DFT results

TiVN2 in R-3m, rhombohedral; DFT (r2SCAN); bulk modulus 270 GPa
HgCd2SeS2 in Cmc21; HSE06+D3; calculated band gap 1.44 eV
Ba2ThZrO6 in P21/c, monoclinic; r²SCAN, of the electrons alone, at long wavelengths; birefringence 0.021; refractive index 2.057
zinc pyrophosphate (Zn2P2O7) in C2/c, monoclinic, substitutional N impurity at the O site (N_O); r²SCAN, against HSE06's band edges; defect's donor level, below the conduction-band bottom 5.14 eV; defect's acceptor level, above the valence-band top 1.88 eV; depth of N's deepest level 1.88 eV
lithium teflate (LiTeOF5) in C2/m, monoclinic; hybrid DFT (HSE06); calculated band gap 5.42 eV
GaGe2Si15Te2 in Cmc21, orthorhombic, scheme: MBD-FI, parts: layers; HSE06 without dispersion (on r²SCAN+D4's structures); exfoliation energy in HSE06 without a dispersion term 0.2 meV/Å²
Nb2MoO8 in Cm, monoclinic; hybrid DFT (HSE06); calculated least direct gap 3.82 eV
ordered K0.5Li0.5Sn in I41/acd, tetragonal; r²SCAN+rVV10; shear modulus 7 GPa; Young's modulus 17 GPa
Mn2TiSi4O12 in P-1, triclinic; r²SCAN+U+rVV10; shear modulus 34 GPa; Young's modulus 89 GPa
HfMnBi in P4/nmm, tetragonal; DFT (r2SCAN); formation energy -0.04 eV per atom
BaPd7ClF15 in R3, rhombohedral; DFT (r2SCAN); shear modulus 26 GPa; Young's modulus 72 GPa
BaAgB3O6 in C2221; DFT (PBEsol); net magnetic moment 0.00 μB per atom
K7CuTa8O24 in P4mm, tetragonal; DFT (r2SCAN); bulk modulus 183 GPa
2H-barium manganite in P63/mmc, hexagonal; DFT (r2SCAN); formation energy -2.62 eV per atom
thorium diboride (ThB2) in P6/mmm, hexagonal; DFT (r2SCAN); bulk modulus 156 GPa
AuBe5-type UNi5; DFT (r2SCAN); root-mean-square Fermi velocity 1.53 10⁵ m/s; plasma frequency along a 1.83 eV; plasma frequency along b 1.83 eV; plasma frequency along c 1.83 eV